Computed values

Within HSE06, a Si atom (bonded to 4 O at 1.60 to 1.62 Å; 4.4 Å into the amorphous SiO2 from the interface) in a stack of SiO2 on diamond(111) (remark: one small model of the interface) is found to have an intrinsic-atomic-orbital (IAO) charge of Si (ground state) of 1.85 e.
Within HSE06, a Si atom (bonded to 3 O at 1.58 to 1.60 Å and 1 H at 1.60 Å; bonded to the added H; 1.9 Å into the amorphous SiO2 from the interface at the Ga face (0001) of GaN) at an O vacancy with added H (charge +1; 0.9 Å into the amorphous SiO2 from the interface at the Ga face (0001) of GaN) in a stack of SiO2 on the polar faces of GaN (remark: one small model of the interface) is found to have an intrinsic-atomic-orbital (IAO) charge of Si (ground state) of 1.69 e.
A Si atom (bonded to 3 O at 1.60 to 1.66 Å and 1 C at 1.91 Å; 4.6 Å from the defect's centre; 0.8 Å into the amorphous SiO2 from the interface) at interstitial H (charge +1; at the interface) in a stack of nitrided SiO2 on 4H-SiC(11-20) was studied in HSE06 (remark: one small model of the interface), where its intrinsic-atomic-orbital (IAO) charge of Si (ground state) equals 1.66 e.
A Si atom (bonded to 4 O at 1.59 to 1.82 Å; 2.9 Å from the defect's centre; 6.1 Å into the amorphous SiO2 from the other interface) at an O vacancy (charge +2; 4.6 Å into the amorphous SiO2 from the interface) in a stack of orthorhombic Hf0.5Zr0.5O2(100) film on an amorphous SiO2 substrate was studied in HSE06 (remark: one small model of the interface; the alloy is an ordered stand-in; atoms move off their sites), where its intrinsic-atomic-orbital (IAO) charge of Si (ground state) equals 1.84 e.
Within HSE06, a Si atom (bonded to 1 H at 1.49 Å and 3 Si at 2.27 to 2.36 Å; bonded to the added H; 2.0 Å into the Si from the interface) at a Si vacancy with added H (charge +1; 3.1 Å into the Si from the interface) in a stack of model structure 3 for the SiO2-on-Si(001) system (remark: one small model of the interface; atoms move off their sites) is found to have an intrinsic-atomic-orbital (IAO) charge of Si (ground state) of 0.01 e.
Within HSE06, a Si atom (bonded to 3 O at 1.55 Å; 2.1 Å from the defect's centre; 6.0 Å into the amorphous SiO2 from the interface) at an O vacancy (charge +2; 6.2 Å into the amorphous SiO2 from the interface) in a stack of HfO2 (monoclinic, (001) orientation) on SiO2 (amorphous) (remark: one small model of the interface; includes a wider rearrangement of the stack; atoms move off their sites) is found to have an intrinsic-atomic-orbital (IAO) charge of Si (ground state) of 1.94 e.
Within HSE06, a Si atom (bonded to 1 H at 1.61 Å and 3 Si at 2.32 to 2.34 Å; bonded to the added H; 9.1 Å into the Si from the other interface) at interstitial H (charge +1; 8.3 Å into the Si from the interface) in a stack of Si3N4/Si(001) stack (remark: one small model of the interface) is found to have an intrinsic-atomic-orbital (IAO) charge of Si (ground state) of 0.22 e.